DFT results

DFT (PBEsol) run on FeSi-type OsSi (remark: without LO-TO splitting) finished: top optical phonon = 478 cm-1
PET-OMAD-S (machine-learned potential) run on strontiofluorite (SrF₂), at 12 GPa (remark: without LO-TO splitting) finished: top optical phonon = 345 cm-1; vs measured: SrF2 (fluorite, Fm-3m) at ambient pressure: highest zone-centre phonon 383 cm⁻¹ (300 K)
PET-OMat-S (machine-learned potential) run on ordered Ta₀.₇₅Nb₀.₂₅C [No. 123] (remark: without LO-TO splitting) finished: top optical phonon = 600 cm-1
DFT (PBE) run on hcp Mg [No. 194], +1.5% biaxial strain in the (0001) plane (remark: without LO-TO splitting) finished: top optical phonon = 259 cm-1; vs measured: unstrained Mg (hcp, P63/mmc): highest zone-centre phonon 7.23 THz (290 K, Γ3+ mode, from force-constant fit to measured phonon data)
DFT (PBE) run on Al₃PAs₂ [No. 119] (remark: without LO-TO splitting) finished: top optical phonon = 422 cm-1
DFT (PBEsol) run on tetragonal LaC2 [I4/mmm], at 4 GPa (remark: without LO-TO splitting) finished: top optical phonon = 1665 cm-1
PET-OMAD-S (machine-learned potential) run on epsilon-ZrH2 [I4/mmm] (remark: without LO-TO splitting) finished: top optical phonon = 1252 cm-1
PET-OMAD-S (machine-learned potential) run on BeCd₂Se₃ [No. 119] (remark: without LO-TO splitting) finished: top optical phonon = 470 cm-1